## HgZn3Te4 in #215
DFT-r2SCAN results
density: 6.240 g/cm³
mean distance to the nearest neighbour: 2.679 Å
lattice constant a: 6.226 Å
mean distance from the Te site to its 4 nearest neighbours: 2.698 Å

## KAuS in Cmcm
MACE-MPA-0 (machine-learned potential) results
remark: doubtful: it relaxed to a cell whose proportions differ from the given one's by over 8%; without LO-TO splitting
highest zone-center phonon frequency: 340 cm-1

## HfSnSSe3 in P3m1, at 1.5 GPa
r2SCAN+rVV10 results
lattice constant a: 3.731 Å
lattice constant c: 11.96 Å
density: 6.521 g/cm³
mean distance to the nearest neighbour: 2.636 Å
mean distance from the Hf site to its 6 nearest neighbours: 2.611 Å

## BaEu4Y in P4/mmm, on the lattice of BaEu4Ca
DFT-PBEsol results
remark: without LO-TO splitting
highest zone-center phonon frequency: 103 cm-1